Calculated properties

We ran HSE06 on the N_O defect in a-In-Ga-Zn-O with a cation ratio of In:Ga:Zn = 1:1:2 (O site, original bond lengths 1.83 Å (Ga) and 1.95, 1.97, 2.05 Å (Zn)) (remark: a learned potential made the glass; not checked against measurements, and a related check on crystals missed; a single hole may be bound too weakly; one site in one model) and found that its (0/+) defect level below the bottom of the conduction band is 1.54 eV, its (-/0) defect level below the bottom of the conduction band is 1.28 eV, its (0/+) defect level above the top of the valence band is 1.03 eV and its (-/0) defect level above the top of the valence band is 1.29 eV.
When Ti(NH2)F2 adsorbed on N/Ti-terminated TiN(100) is calculated with rev-vdW-DF2, the maximum N-H bond length within the adsorbate is 1.03 Å.
We ran transition-state theory on HSE06-D3(BJ)//r2SCAN+rVV10 on butyl(dimethylamino)dimethylsilane adsorbed on amorphous HfO2 with 6.7 OH per nm² (1.19 nm² cell) (remark: not checked against measurements; crowded by its periodic images; one patch of a glass that a learned potential made) and found that its Arrhenius desorption activation energy of the intact molecule at 250 °C is 1.45 eV, its log10 of the molecular desorption rate constant in s⁻¹ at 150 °C is 3.1, its log10 of the molecular desorption rate constant in s⁻¹ at 250 °C is 6.4, its log10 of the molecular desorption rate constant in s⁻¹ at 350 °C is 8.6 and its log10 of the molecular desorption rate constant in s⁻¹ at 450 °C is 10.2.
We ran HSE06 on Cu_Pd in a penta-PdSe2 single layer without substrate and found that its stable defect charge q (EF = midgap) is 0.00 e, its most positive thermodynamically stable charge is 1 e and its lowest thermodynamically stable charge state is -1 e.